{"formula": "ZrO2:Be (Pca2₁, 3.12% cation-site substitution, 1.56% of O sites vacant for charge balance)", "case": "(111) film, +2% biaxial strain, Zr31BeO63 SQS cell, homogeneous polarization switching with polar and spacer layers interchanged", "xc": "r2SCAN+rVV10", "VTS per cation [Å^3]": 34.54, "computed energy gap (at the transition state) [eV]": 4.30}